Simulation summary

According to r2SCAN+rVV10, triclinic CeTl2RbI8 (space group #2) has a principal component of the electric field gradient at the rubidium site of 1.90 ×10²¹ V/m², a η of the EFG at Rb of 0.56, a Rb quadrupolar coupling constant CQ (absolute value) of 6.13 MHz, a highest ν_NQR(Rb) of 3.22 MHz, a principal component of the electric field gradient at the thallium site of -5.57 ×10²¹ V/m² and a η of the EFG at Tl of 0.70.
At the r2SCAN meta-GGA level, monoclinic Ag2RhCa8 (space group #12) shows a principal component of the electric field gradient at the rhodium site of 2.05 ×10²¹ V/m², a η of the EFG at Rh of 0.48, a principal component of the electric field gradient at the silver site of 1.41 ×10²¹ V/m² and a η of the EFG at Ag of 0.32.
At the r2SCAN meta-GGA level, hexagonal NiZr3Sc3Te2 (space group #189) shows a principal component of the electric field gradient at the tellurium site of -8.49 ×10²¹ V/m² and a η of the EFG at Te of 0.00.
According to r2SCAN+rVV10, rhombohedral BiLi2KCl6 (space group #148) has a principal component of the electric field gradient at the potassium site of -1.48 ×10²¹ V/m², a η of the EFG at K of 0.00, a K quadrupolar coupling constant CQ (absolute value) of 2.16 MHz, a highest ν_NQR(K) of 1.08 MHz, a principal component of the electric field gradient at the lithium site of 0.00 ×10²¹ V/m² and a principal component of the electric field gradient at the bismuth site of 3.88 ×10²¹ V/m².
At the r2SCAN meta-GGA level, hexagonal PbYb2 (space group #194) shows a principal component of the electric field gradient at the lead site of 4.25 ×10²¹ V/m² and a η of the EFG at Pb of 0.00.
According to r2SCAN+U, monoclinic iron phosphate (space group #14) has a principal component of the electric field gradient at the iron site of -1.29 ×10²¹ V/m², a η of the EFG at Fe of 0.98, a principal component of the electric field gradient at the phosphorus site of 1.55 ×10²¹ V/m² and a η of the EFG at P of 0.48.
At the r2SCAN+U+rVV10 level, triclinic NiLiCl4 (space group #2) shows a principal component of the electric field gradient at the lithium site of -0.032 ×10²¹ V/m², a η of the EFG at Li of 0.26, a Li quadrupolar coupling constant CQ (absolute value) of 0.031 MHz, a highest ν_NQR(Li) of 0.016 MHz, a principal component of the electric field gradient at the nickel site of 1.37 ×10²¹ V/m² and a η of the EFG at Ni of 0.89.
According to r2SCAN+rVV10, triclinic C10H8N2O2S2Sn (space group #2) has a principal component of the electric field gradient at the tin site of -24.3 ×10²¹ V/m² and a η of the EFG at Sn of 0.51.